First-principles data

## the reaction N2O* → N2* + O* on Rh(111)
harmonic transition-state theory on rev-vdW-DF2 results
remark: this method missed its lab check on barriers
log10 of the rate constant of the forward reaction in s⁻¹ at 200 °C: 11.7
log10 of the rate constant of the forward reaction in s⁻¹ at 300 °C: 12.1
log10 of the rate constant of the forward reaction in s⁻¹ at 400 °C: 12.3
log10 of the reverse rate coefficient in s⁻¹ per surface site at 300 °C, for unit coverages of the reacting species: -10.7
log10 γ at 300 °C, γ = reaction probability per gas-surface collision: -0.1

## bond scission of adsorbed CF₂CO that gives CFCO* and F* on ruthenium (0001)
harmonic transition-state theory on r2SCAN+rVV10//rev-vdW-DF2 results
remark: the same calculation in rev-vdW-DF2 missed its lab check on barriers
log10 of the rate constant of the forward reaction in s⁻¹ at 200 °C: 8.8
log10 of the rate constant of the forward reaction in s⁻¹ at 300 °C: 9.6
log10 of the rate constant of the forward reaction in s⁻¹ at 400 °C: 10.1
log10 of the reverse rate coefficient in s⁻¹ per surface site at 300 °C, for unit coverages of the reacting species: 1.3
log10 γ at 300 °C, γ = reaction probability per gas-surface collision: 0.0

## Mo–I bond scission of MoI* to Mo* + I* over Mo(111)
harmonic transition-state theory on r2SCAN+rVV10//rev-vdW-DF2 results
remark: the same calculation in rev-vdW-DF2 missed its lab check on barriers
log10 of the rate constant of the forward reaction in s⁻¹ at 200 °C: 8.7
log10 of the rate constant of the forward reaction in s⁻¹ at 300 °C: 9.3
log10 of the rate constant of the forward reaction in s⁻¹ at 400 °C: 9.7
log10 of the reverse rate coefficient in s⁻¹ per surface site at 300 °C, for unit coverages of the reacting species: 8.4